Computed values

At the DFT (r2SCAN) level, RhY4LiSi4 (P21/m, #11) shows an enthalpy of formation of -0.87 eV atom⁻¹.